{"compound": "near-interface O vacancy complexed with 2 H atoms for HfO2/SiO2 on Si0.75Ge0.25(001) strained to Si", "system": "interface 1: top Si0.75Ge0.25(001) face/a-SiO2, site 1.3 Å into the SiO2", "method": "r²SCAN", "remark": "one site in one model; not checked against measurements", "E_pass (vs. H2 molecules, EF at Si0.75Ge0.25 midgap, exothermic if negative) [eV]": -1.35}
{"compound": "Ti(CH3)Cl3 adsorbed on Al-terminated Al3Ti(110) precovered with 10.0 Cl per nm²", "system": "1.4 nm² of surface per periodic cell", "method": "rev-vdW-DF2", "remark": "the surface itself rearranges; an adsorbed state may be short-lived; the layer has a lower arrangement that the search missed; may include a further rebuilding of the surface", "Bader charge on the adsorbate (net) [e]": 0.00, "ΔΦ_ads [eV]": -0.20, "maximum harmonic vibrational wavenumber of the adsorbate [cm⁻¹]": 3027}
{"compound": "amorphous mixed oxide of indium, gallium and zinc in the atomic proportions 10:1:1", "system": "O atom (bonded to 3 In and 1 Zn; 3.61 Å from the defect) at interstitial H (charge +1; as a hydroxyl; nearest metals In at 2.6 Å, In at 2.6 Å, Zn at 2.7 Å, In at 2.8 Å and In at 3.3 Å)", "method": "LAK on r²SCAN geometries", "remark": "such values missed their lab check; a learned potential made the glass", "NQCC C_Q for ¹⁷O [MHz]": 3.79}
{"compound": "cubic ScAl", "space_group": "Pm-3m", "system": "vacancy-assisted ruthenium migration, from substitutional Ru on the Sc sublattice plus an Sc vacancy, the most stable pair having Ru on an Al site", "method": "PBEsol on r²SCAN geometries", "remark": "not checked against measurements; may not be converged with the cell's size; the host rearranges differently round the pair and the lone vacancy", "binding energy of the solute–vacancy pair (positive values mean binding) [eV]": 0.23}
{"compound": "SiMe3Cl adsorbed on bare tetragonal SrTiO3(001), TiO2-ended", "system": "coverage 0.83 per nm², intact", "method": "HSE06-D3//r²SCAN+rVV10", "remark": "not checked against measurements; the real surface's reconstruction is left out; at best metastable, as a reacted form is lower in r2SCAN+rVV10", "adsorption energy, negative when adsorption is favourable [eV]": -1.01}
{"compound": "TiCpCl3 adsorbed on Al-terminated γ-TiAl(110) precovered with 3.7 CH3CH(CH2)CH3 per nm²", "system": "1.37 nm² of surface per periodic cell", "method": "rev-vdW-DF2", "remark": "this method missed its lab check on clean surfaces; the surface itself rearranges; may include a further rebuilding of the surface", "surface binding energy of the adsorbate, Eb (negative if bound) [eV]": -0.52}
{"compound": "hexagonal cobalt", "space_group": "P63/mmc", "system": "brittle cleavage along a (0001) sheet of La solutes occupying Co lattice sites, 1 La per 4 primitive in-plane unit cells (planar density 4.78 × 10¹⁴ cm⁻²), electrically neutral cell, fracture plane between layers initially 1.98 Å apart", "method": "GGA-PBEsol", "remark": "not checked against measurements", "change in the work of rigid separation from the pure host value, per lanthanum atom [eV]": -1.81, "maximum traction under rigid separation [GPa]": 24.1, "change in peak cohesive stress (σ_max − σ_max,pure)/σ_max,pure [%]": -33.5}
{"compound": "monoclinic HfO2(001) film on an amorphous SiO2 substrate", "system": "O atom (bonded to 4 Hf at 2.08 to 2.22 Å; 2.6 Å from the defect's centre; 2.4 Å into the monoclinic HfO2 from the interface) at an O vacancy (charge -2; 3.4 Å into the monoclinic HfO2 from the interface) in a stack", "method": "r²SCAN ΔSCF on HSE06 geometries", "remark": "atoms' shifts narrowly missed their lab check; one small model of the interface", "O 1s CLS vs. the same atom with the defect absent [eV]": -0.53}
{"compound": "layered hexagonal phase of AlN with hafnium on 6.25% of the cation sites and a compensating cation-vacancy concentration of 2.08% of those sites, constrained to stay flat", "system": "wz (0001) in-plane lattice, ε∥ = -2%, 1 SQS, Al44Hf3N48", "method": "HSE06 on r²SCAN+rVV10 geometries", "remark": "this method missed its lab check", "calculated E_gap (counting any defect levels) [eV]": 4.0}
{"compound": "clean Ni(111) single-crystal surface", "system": "ordered monolayer of the thiol C11H24S (R-SH → RS* + ½ H2, R = undecyl), coverage 4.81 molecules nm⁻², 1 per surface cell", "method": "rev-vdW-DF2", "remark": "this kind of calculation missed its lab check", "coating thickness t (highest atom of the surface before coating to highest atom of the monolayer, H ignored) [Å]": 13.6}
{"compound": "w-aluminum nitride", "system": "substitutional scandium impurity at the aluminum site neighboring an aluminum vacancy, total spin moment of 2 μB in the -1 charge state and 1 μB in the -2 charge state", "method": "DD-r²SCAN", "total mass-weighted distortion ΔQ (-1/-2) [amu^½ Å]": 1.30, "max. atomic displacement, -1/-2 [Å]": 0.15}
{"compound": "amorphous In-Zn-O with In:Zn = 2:1", "system": "O atom (of a hydroxyl; neighbours Zn at 2.02 Å (which has 4 O), Zn at 2.13 Å (5 O), In at 2.24 Å (6 O); H at 0.982 Å; 0.98 Å from the defect) at interstitial H (charge +1; as a hydroxyl; nearest metals Zn at 2.3 Å, In at 2.6 Å, In at 2.6 Å, Zn at 2.6 Å and In at 2.9 Å), 1 eV line broadening, absolute energy scale set by the measured peak of ZnO", "method": "r²SCAN with a full core hole", "remark": "such values missed their lab check; a learned potential made the glass", "O K-edge onset energy (σ = 0.25 Mb) [eV]": 533.92, "normalized first moment of the O K-edge XAS spectrum over 528–548 eV [eV]": 539.13, "E_peak (O K-edge XAS, peak 1 of 2) [eV]": 536.7, "O K-edge NEXAFS peak energy (2nd peak out of 2) [eV]": 539.8}
{"compound": "amorphous Ga-Zn-O with Ga:Zn = 2:1", "system": "O atom (of a hydroxyl; neighbours Ga at 1.87 Å (which has 4 O), Ga at 1.96 Å (3 O); H at 0.969 Å; 0.97 Å from the defect) at an O vacancy holding two H (charge +2; as one H on metal and a hydroxyl; the missing O was bonded to 2 Ga and 1 Zn; nearest metals Ga at 1.8 Å, Ga at 1.9 Å, Zn at 3.2 Å, Ga at 3.4 Å and Ga at 3.5 Å)", "method": "r²SCAN ΔSCF", "remark": "a learned potential made the glass; without the cell's charged background, about 0.2 eV higher per unit of positive charge", "EB(O 1s) − ⟨EB(O 1s, defect-free film)⟩ [eV]": 1.97}
{"compound": "additional C atom in a-W64B20N16", "system": "average over simulation cells, without tunneling correction", "method": "PBEsol + harmonic transition-state theory on rescaled r²SCAN geometries and vibrations", "remark": "not checked against measurements; a cell of the glass isn't fully settled; the settled glass's own saddles weren't calculated, which makes the barrier unsure; an unconverged hop may be higher; a site's energy may be too low, if the glass itself settled; a most stable site has a host atom moved to another place, and a lower one may have been missed; for H in metallic glasses such barriers are mostly above the measured ones; a learned potential made the glass; may be off by several orders of magnitude", "log10 diffusivity (m²/s, 25 °C)": -53.9, "log10 diffusivity (m²/s, 100 °C)": -44.4, "log10 diffusivity (m²/s, 400 °C)": -27.5}
{"compound": "monoclinic IGZO", "space_group": "P2/m", "system": "substitutional rhenium impurity at the gallium site, Ga and Zn ordered in rows, charge +2, spin 1, about Cs symmetry, nucleus: In with 6 O at 2.13 to 2.25 Å, 3.69 Å from the atom with the most spin, mean of 2 alike", "method": "DD-PBE0 on HSE06 geometries", "remark": "the isotropic part lacks core polarization", "¹¹⁵In isotropic hyperfine constant [MHz]": 28.8, "¹¹⁵In dipolar hyperfine coupling T (A∥ = A_iso + 2T) [MHz]": 2.07}
{"compound": "Ni(iPr-dad)2 adsorbed on Ni/Si-terminated NiSi(010) (axes b < a < c)", "system": "iPr-dad: 1,4-diisopropyl-1,4-diazabutadiene", "method": "rev-vdW-DF2", "closest N(ads)–Si(surf) contact [Å]": 1.88, "closest C(ads)–Si(surf) contact [Å]": 2.00, "maximum C-C bond length within the adsorbate [Å]": 1.53, "longest intra-adsorbate C-N bond length [Å]": 1.53, "intramolecular Ni–C bond length of the adsorbed species [Å]": 1.92, "longest intra-adsorbate Ni-N bond length [Å]": 2.07}